Calculated properties

Task: estimate the HSE06 hybrid DFT result for lead cadmium tin sulfide (Pb$_4$CdSnS$_6$) (No. 10).
Answer: mean atomic volume 25.1 A^3/atom